Computed values

With optB88-vdW, we obtain for MgV2Rh3 (P4/mmm) (remark: doubtful: it includes the strain energy of another functional's geometry) a formation energy per atom of -0.4 eV/atom.
Calculations on a sheet of Ta2Se with DFT (PBEsol) yield a density of states within about 0.4 eV of the Fermi energy of 0.618 states/eV per atom.
With DFT (PBEsol), we obtain for Sc3Zn4Si2 (P-62m) a computed energy band gap of 0.0 eV.
With PET-MAD-S 1.6 (machine-learned potential), we obtain for InAl2Ga2P3As2 (No. 8) a G_VRH of 40.43 GPa, an aggregate Young's modulus Y (VRH) of 101.8 GPa, a max. Γ phonon freq. (computed cell) of 422.5 cm^-1, a ΔH_mix relative to InAl4P3As2 (Imm2) and InGa4P3As2 (Imm2) of 1.340 meV/atom, a ν (Hill average) of 0.259 and an estimated Vickers hardness (empirical correlation) of 6.105 GPa.
Calculations on a neutral gallium-on-aluminum antisite (GaAl) (next to 4 N) in Ga4Al2N5P (No. 8) (36-atom cell, from the pure elements) with r2SCAN meta-GGA yield a defect formation energy of 1.7 eV.
Calculations on the RbSiH3 (0 0 1) surface (No. 11) (13.2 Å film) with DFT (PBEsol) yield an ionization energy of 4.4 eV.
Calculations on the RhZn2Ga (0001) surface (No. 194) (4.0 Å film) with r²SCAN+D3(BJ) (remark: doubtful) yield a density of states within about 0.2 eV of the Fermi energy of 0.521 states/eV per atom.
With SCAN+rVV10, we obtain for a sheet of ZrPt4S5Se5 (Cm) (2 layers) (remark: doubtful) an ionization energy of 5.8 eV.